Calculations on Al2ZrTe6 (space group Pm) with r²SCAN+D4 yield an average volume per atom of 34.3 Å³ per atom.